HSE06 on r2SCAN geometries run on amorphous In-Zn-O with In:Zn = 5:1, H atom (neighbours In at 1.81 Å (which has 4 O), In at 2.09 Å (5 O); nearest O at 2.42 and 2.65 Å) at an O vacancy holding two H (charge +2; as one H on metal and a hydroxyl; the missing O was bonded to 3 In; nearest metals In at 1.9 Å, In at 2.2 Å, In at 2.7 Å, In at 3.1 Å and In at 3.3 Å) (remark: such values missed their lab check, which had only other elements; a learned potential made the glass) finished: ²H NMR quadrupolar coupling parameter C_Q = 0.050 MHz, ηQ = 0.28
DFT (r2SCAN) run on amorphous In-Ga-O with In:Ga = 3:1, H atom (of a hydroxyl; nearest O at 0.991 and 1.64 Å; its O has Ga at 1.88 Å (which has 5 O), In at 2.16 Å (6 O), In at 2.63 Å (6 O)) at interstitial H (charge -1; as a hydroxyl; nearest metals Ga at 2.3 Å, Ga at 2.4 Å, In at 2.8 Å, In at 3.0 Å and In at 3.1 Å) (remark: such values missed their lab check, which had only other elements; a learned potential made the glass; it may ionize in a larger cell; metals trap two of the electrons, and in HSE06 such forms are almost never as stable as charge +1) finished: ²H NMR quadrupolar coupling parameter C_Q = 0.208 MHz, ηQ = 0.09
LAK on r2SCAN geometries run on amorphous In-Zn-O with In:Zn = 2:1, H atom (of a hydroxyl; nearest O at 0.992 and 1.74 Å; its O has In at 2.14 Å (which has 5 O), In at 2.24 Å (6 O)) at two interstitial H from a split H2 (charge 0; as one H on metal and a hydroxyl; the metals nearest to either H are Zn at 1.6 Å, Zn at 1.7 Å, In at 2.6 Å, Zn at 2.6 Å and In at 2.6 Å) (remark: such values missed their lab check, which had only other elements; a learned potential made the glass) finished: ²H NMR quadrupolar coupling parameter C_Q = 0.211 MHz, ηQ = 0.05
HSE06 on r2SCAN geometries run on amorphous In-Zn-O with In:Zn = 1:5, H atom (neighbours Zn at 1.65 Å (which has 3 O), In at 1.83 Å (4 O); nearest O at 2.35 and 2.53 Å) at an O vacancy holding two H (charge 0; as two H on metals; the missing O was bonded to 2 In and 2 Zn; nearest metals Zn at 2.1 Å, Zn at 2.1 Å, In at 2.2 Å, In at 2.8 Å and Zn at 3.2 Å) (remark: such values missed their lab check, which had only other elements; a learned potential made the glass) finished: ²H NMR quadrupolar coupling parameter C_Q = 0.072 MHz, ηQ = 0.39
LAK on r2SCAN geometries run on amorphous Ga-Zn-O with Ga:Zn = 1:1, H atom (neighbours Zn at 1.57 Å (which has 3 O), Ga at 1.84 Å (4 O); nearest O at 2.32 and 2.50 Å) at an O vacancy holding one H (charge -1; as H on metal; the missing O was bonded to 1 Ga and 3 Zn; nearest metals Zn at 1.7 Å, Ga at 1.7 Å, Zn at 1.8 Å, Zn at 2.1 Å and Zn at 3.7 Å) (remark: such values missed their lab check, which had only other elements; a learned potential made the glass; it may ionize in a larger cell; metals trap two of the electrons) finished: ²H NMR quadrupolar coupling parameter C_Q = 0.069 MHz, ηQ = 0.29
LAK on r2SCAN geometries run on amorphous In-Ga-O with In:Ga = 1:2, H atom (neighbours Ga at 1.62 Å (which has 5 O), In at 2.07 Å (5 O); nearest O at 2.32 and 2.38 Å) at interstitial H (charge -1; as H on metal; nearest metals Ga at 1.6 Å, In at 2.1 Å, Ga at 2.8 Å, Ga at 2.8 Å and Ga at 2.8 Å) (remark: such values missed their lab check, which had only other elements; a learned potential made the glass; usually not the lowest form at this charge) finished: ²H NMR quadrupolar coupling parameter C_Q = 0.055 MHz, ηQ = 0.48
LAK on r2SCAN geometries run on amorphous indium gallium zinc oxide with an atomic ratio of In:Ga:Zn = 2:1:1, H atom (of a hydroxyl; nearest O at 0.981 and 2.10 Å; its O has Zn at 2.04 Å (which has 4 O), In at 2.19 Å (5 O), In at 2.48 Å (6 O)) at interstitial H (charge -1; as a hydroxyl; nearest metals Zn at 2.6 Å, In at 2.7 Å, In at 3.0 Å, In at 3.1 Å and In at 3.1 Å) (remark: such values missed their lab check, which had only other elements; a learned potential made the glass; metals trap two of the electrons, and in HSE06 such forms are almost never as stable as charge +1; includes a lasting rearrangement of the glass) finished: ²H NMR quadrupolar coupling parameter C_Q = 0.249 MHz, ηQ = 0.06
LAK on r2SCAN geometries run on amorphous indium gallium zinc oxide with an atomic ratio of In:Ga:Zn = 4:1:1, H atom (of a hydroxyl; nearest O at 0.969 and 2.29 Å; its O has Zn at 2.06 Å (which has 4 O), In at 2.28 Å (6 O), In at 2.32 Å (5 O)) at interstitial H (charge -1; as a hydroxyl; nearest metals Zn at 2.4 Å, In at 2.6 Å, In at 2.7 Å, In at 3.0 Å and In at 3.3 Å) (remark: such values missed their lab check, which had only other elements; a learned potential made the glass; metals trap two of the electrons, and in HSE06 such forms are almost never as stable as charge +1; includes a lasting rearrangement of the glass) finished: ²H NMR quadrupolar coupling parameter C_Q = 0.293 MHz, ηQ = 0.04
HSE06 on r2SCAN geometries run on amorphous indium gallium zinc oxide with an atomic ratio of In:Ga:Zn = 3:1:1, H atom (neighbours In at 1.73 Å (which has 5 O); nearest O at 2.46 and 2.49 Å) at interstitial H (charge -1; as H on metal; nearest metals In at 1.7 Å, Ga at 2.4 Å, Ga at 2.9 Å, In at 2.9 Å and In at 3.2 Å) (remark: such values missed their lab check, which had only other elements; a learned potential made the glass; usually not the lowest form at this charge) finished: ²H NMR quadrupolar coupling parameter C_Q = 0.063 MHz, ηQ = 0.06
LAK on r2SCAN geometries run on amorphous indium gallium zinc oxide with an atomic ratio of In:Ga:Zn = 1:4:1, H atom (of a hydroxyl; nearest O at 0.983 and 1.62 Å; its O has Ga at 1.96 Å (which has 6 O), Zn at 2.01 Å (4 O), Ga at 2.13 Å (5 O)) at interstitial H (charge -1; as a hydroxyl; nearest metals Zn at 2.4 Å, Ga at 2.4 Å, Ga at 2.4 Å, Ga at 2.5 Å and Ga at 2.7 Å) (remark: such values missed their lab check, which had only other elements; a learned potential made the glass; metals trap two of the electrons, and in HSE06 such forms are almost never as stable as charge +1; includes a lasting rearrangement of the glass) finished: ²H NMR quadrupolar coupling parameter C_Q = 0.218 MHz, ηQ = 0.01
LAK on r2SCAN geometries run on amorphous Ga-Zn-O with Ga:Zn = 1:2, H atom (neighbours Ga at 1.65 Å (which has 3 O), Zn at 1.95 Å (3 O); nearest O at 2.82 and 2.83 Å) at an O vacancy holding two H (charge +2; as one H on metal and a hydroxyl; the missing O was bonded to 1 Ga and 3 Zn; nearest metals Ga at 1.7 Å, Zn at 2.1 Å, Zn at 2.3 Å, Zn at 2.9 Å and Ga at 3.4 Å) (remark: such values missed their lab check, which had only other elements; a learned potential made the glass) finished: ²H NMR quadrupolar coupling parameter C_Q = 0.063 MHz, ηQ = 0.22
LAK on r2SCAN geometries run on amorphous indium gallium zinc oxide with an atomic ratio of In:Ga:Zn = 10:1:1, H atom (of a hydroxyl; nearest O at 0.974 and 2.27 Å; its O has In at 2.14 Å (which has 6 O), In at 2.20 Å (5 O), In at 2.39 Å (6 O)) at an O vacancy holding two H (charge +2; as one H on metal and a hydroxyl; the missing O was bonded to 2 In and 1 Ga; nearest metals Ga at 1.8 Å, In at 2.0 Å, In at 2.3 Å, In at 3.2 Å and In at 3.5 Å) (remark: such values missed their lab check, which had only other elements; a learned potential made the glass) finished: ²H NMR quadrupolar coupling parameter C_Q = 0.271 MHz, ηQ = 0.04